Calculated properties

crystal & case & functional & remark & result \\
\hline
amorphous SiO2 with 4.1 OH per nm² & reaction O-H* + Hf(MeCp)2Me(OMe) → O-Hf(MeCp)2(OMe)* + CH4 (Hf(MeCp)2Me(OMe) = methoxo(methyl)bis(methylcyclopentadienyl)hafnium) at a full inhibitor layer of bis(dimethylamino)dimethylsilane (bound by SiMe2(NMe2)2 + H* → SiC4H12N* + C2H7N; 2.1 per nm²), less one molecule per cell,, 1.45 nm² cell, gas at 10 Pa & transition-state theory on ωB97M-V//r²SCAN+rVV10 & not checked against measurements; one patch of a glass that a learned potential made; the reference layer relaxed to a lower form; the slab has a lower form; with estimated vibrations & log10 of the rate constant of the reaction from the adsorbed state in s⁻¹ (250 °C) 1.4 \\
a-Si$_3$N$_4$ with an areal density of 4.3 per nm² for NH$_2$ and 4.3 per nm² for NH & reaction N-H* + Hf(NMe2)4 → N-Hf(NMe2)3* + HNMe2 (Hf(NMe2)4 = tetrakis(dimethylamido)hafnium) at a full inhibitor layer of butanoic acid (bound by nPrCOOH + NH2* → C4H7O2* + NH3; 4.3 per nm²), cell footprint 1.16 nm², gas pressure set to 10 Pa & transition-state theory on HSE06-D3(BJ)//r²SCAN+rVV10 & not checked against measurements; from a constrained structure, not a true saddle; its edge-sharing tetrahedra may be unusually reactive; one patch of a glass that a learned potential made; the slab has a lower form; with estimated vibrations & log10 of the rate constant of the reaction from the adsorbed state in s⁻¹ (250 °C) -41.0 \\
amorphous Al2O3 with 7.2 OH per nm² & reaction [C2H3O2]* + MoOCl4 → Cl* + [C2H3O2]MoOCl3* at a full inhibitor layer of acetic acid (bound by AcOH + OH* → C2H3O2* + H2O; 5.4 per nm²), less one molecule per cell,, 1.11 nm² cell, gas at 10 Pa & transition-state theory on optB88-vdW//r²SCAN+rVV10 & not checked against measurements; one patch of a glass that a learned potential made; the reference layer relaxed to a lower form; the slab has a lower form; with estimated vibrations & log10 of the rate constant of the reaction from the adsorbed state in s⁻¹ (400 °C) -2.0 \\
pristine Mo(110) & reaction [C2H5O]* + Hf(NMe2)4 → NMe2* + [C2H5O]Hf(NMe2)3 (Hf(NMe2)4 = tetrakis(dimethylamido)hafnium) at a full inhibitor layer of ethanol (bound by EtOH → C2H5O* + ½ H2; 5.9 per nm²), cell footprint 1.54 nm², gas pressure set to 10 Pa & transition-state theory on rev-vdW-DF2//r²SCAN+rVV10 & not checked against measurements; an unconfirmed saddle; with estimated vibrations & log10 of the rate constant of the reaction from the adsorbed state in s⁻¹ (250 °C) -13.7 \\
amorphous HfO$_2$ with 6.7 OH/nm² & reaction [C4H9O3P]H* + Ru(EtCp)2 → [C4H9O3P]Ru(EtCp)* + EtCpH (Ru(EtCp)2 = bis(ethylcyclopentadienyl)ruthenium) at a full inhibitor layer of butylphosphonic acid (bound by BuPO3H2 + OH* → PC4H10O3* + H2O; 3.3 per nm²), less one molecule per cell,, cell footprint 1.19 nm², gas pressure set to 10 Pa & transition-state theory on HSE06-D3(BJ)//r²SCAN+rVV10 & not checked against measurements; from a constrained structure, not a true saddle; one patch of a glass that a learned potential made; with estimated vibrations & log10 of the rate constant of the reaction from the adsorbed state in s⁻¹ (250 °C) -18.3 \\
clean TiN(100) & reaction [C4H9S]* + Mo(NtBu)2(NMe2)2 → NMe2* + [C4H9S]Mo(NtBu)2(NMe2) (Mo(NtBu)2(NMe2)2 = bis(tert-butylimido)bis(dimethylamido)molybdenum) at a full inhibitor layer of butanethiol (bound by BuSH → C4H9S* + ½ H2; 5.6 per nm²), cell footprint 1.78 nm², gas pressure set to 10 Pa & transition-state theory on rev-vdW-DF2//r²SCAN+rVV10 & not checked against measurements; from a constrained structure, not a true saddle; the reference layer relaxed to a lower form; with estimated vibrations & log10 of the rate constant of the reaction from the adsorbed state in s⁻¹ (250 °C) -74.9 \\
pristine Ru(0001) & reaction HfCl4 → HfCl3* + Cl* at a full inhibitor layer of butylphosphonic acid (bound by BuPO3H2 → PC4H10O3* + ½ H2; 5.7 per nm²), cell footprint 1.57 nm², gas pressure set to 10 Pa & transition-state theory on rev-vdW-DF2//r²SCAN+rVV10 & not checked against measurements; a higher saddle may lie on the way; an inhibitor lifts off the surface, over an unknown barrier; from a constrained structure, not a true saddle; includes a rearrangement of the surface; the inhibitors move aside, over an unknown barrier; the reference layer relaxed to a lower form; with estimated vibrations & log10 of the rate constant of the reaction from the adsorbed state in s⁻¹ (250 °C) -9.1 \\
bare W(110) & reaction [C5H7O2]* + Mo(MeCp)(CO)2(NO) → [C5H7O2]Mo(MeCp)(CO)(NO)* + CO (Mo(MeCp)(CO)2(NO) = dicarbonyl(methylcyclopentadienyl)(nitrosyl)molybdenum) at a full inhibitor layer of acetylacetone (enol) (bound by Hacac → C5H7O2* + ½ H2; 2.7 per nm²), 1.48 nm² cell, gas at 10 Pa & transition-state theory on optB88-vdW//r²SCAN+rVV10 & not checked against measurements; a spectator ligand has slipped on or left its metal; an unconfirmed saddle; with estimated vibrations & log10 of the rate constant of the reaction from the adsorbed state in s⁻¹ (250 °C) -15.1 \\
pristine Cu(111) & reaction aniline → C6H6N* + H* (by C-H scission), cell footprint 0.88 nm², gas pressure set to 10 Pa & transition-state theory on optB88-vdW//r²SCAN+rVV10 & r2SCAN+rVV10 missed its lab check on sticking probabilities; with estimated vibrations & log10 of the rate constant of the reaction from the adsorbed state in s⁻¹ (250 °C) -1.2 \\